First-principles data

transition-state theory on rev-vdW-DF2//r2SCAN+rVV10 gives the reaction OH* + BuSH → SBu* + H2O (BuSH = butanethiol) on β-Si3N4(0001) with 6.0 OH and 6.0 NH per nm² (1.50 nm² cell, gas at 10 Pa) (remark: this method missed its lab check on sticking probabilities; the slab has a lower form) a common logarithm of the net per-site reaction rate in s⁻¹ at 150 °C, competition from other reactions ignored of -23.3, a common logarithm of the net per-site reaction rate in s⁻¹ at 250 °C, competition from other reactions ignored of -19.2, a common logarithm of the net per-site reaction rate in s⁻¹ at 350 °C, competition from other reactions ignored of -16.4 and a common logarithm of the net per-site reaction rate in s⁻¹ at 450 °C, competition from other reactions ignored of -14.3.
transition-state theory on HSE06-D3(BJ)//r2SCAN+rVV10 predicts that the reaction [C4H6O2]H* + RuO4 → [C4H6O2]ORuO2(OH)* at a full inhibitor layer of butanoic acid (bound by nPrCOOH + OH* → C4H7O2* + H2O; 3.4 per nm²) on a-SiO2 with a surface OH coverage of 4.1 per nm² (1.45 nm² slab cell, gas phase at 10 Pa) (remark: not checked against measurements; its electronic state is in doubt; one patch of a glass that a learned potential made; the slab has a lower form; with estimated vibrations) has a common logarithm of the net per-site reaction rate in s⁻¹ at 150 °C, competition from other reactions ignored of -4.8, a common logarithm of the net per-site reaction rate in s⁻¹ at 250 °C, competition from other reactions ignored of -3.7 and a common logarithm of the net per-site reaction rate in s⁻¹ at 350 °C, competition from other reactions ignored of -2.9.